HSE06 gives the B_Si–N_O complex in hafnon (hafnium orthosilicate) a transition level above valence band (-1/-2) of 3.54 eV and a transition level below conduction band (-1/-2) of 3.70 eV.
r²SCAN gives the B20 RuGe(100) surface in P213, no. 198 (terminated by Ru over Ge) a tensile surface stress averaged over directions of 3.2 N/m.
r²SCAN predicts that the W2Ga5(100) surface in P4/mbm, no. 127 (terminated by a half layer of Ga over Ga and W) has an outer atoms move out from slab middle (Ga) of 0.06 Å.
HSE06 gives the (011) surface of Rb2VO(P2O7) in P212121 (ending in O (out of 3 O) over 2 O (out of 3 O) and RbO, from the bulk band edges) an electron affinity of 2.56 eV.
HSE06 gives the rhombohedral perovskite lanthanum gallate(10-11) surface (terminated by a half layer of LaO over O, from the bulk band edges) an electron affinity of 0.86 eV.
r²SCAN gives the Zn2BeO3(100) surface in Imm2, no. 44 (terminated by Zn2BeO3 over Zn2BeO3) a surface energy of 1.04 J/m².
r²SCAN gives the Ba3In2Al3(10-10) surface in P63/mmc, no. 194 (terminated by 2 Al over Al) a work function of 3.17 eV.
r2SCAN+rVV10 with HSE06 band edges gives the Al_Ga defect in InGaAlSb3 in Imm2, no. 44 (optimal growth conditions for forming the defect) a formation energy with Fermi level at valence band top (charge 0) of 0.00 eV.
r2SCAN+U predicts that a chemically disordered alloy of BaCr0.75Co0.25P2O7 in P-1, no. 2 has a volume of 13.2 Å³ per atom.
r²SCAN gives the V_N⁰ defect in Hf3AlN in Cmcm, no. 63 (under nitrogen-rich conditions) a formation energy of 4.65 eV.
r²SCAN gives Sr6Nb2O11 in P1, no. 1 a volume of 15.4 Å³ per atom.
r2SCAN+rVV10 gives the CdZn3Se4(100) surface in Amm2, no. 38 (terminated by CdZnSe2 over Zn2Se2, from the bulk band edges) an ionization potential of 5.80 eV.
r2SCAN with HSE06 band edges predicts that F on O's site in LiTa3O8 in C2/c (site 8f at 0.15 0.05 0.06) (remark: further charges may be stable) has an emission width at 300 K (hole capture at charge 0) of 0.69 eV.
r²SCAN predicts that the LaAuAl(101) surface in Pnma, no. 62 (terminated by La over LaAu) has a surface energy of 0.82 J/m².
HSE06 gives the Nb_Sn defect in α-PbO2-type stannic oxide in Pbcn, no. 60 a transition level above valence band (+1/0) of 3.11 eV and a transition level below conduction band (+1/0) of 0.02 eV.
r²SCAN predicts that the (10-10) surface of CrAs in P63/mmc (ending in As over 2 Cr) has a surface energy of 1.39 J/m².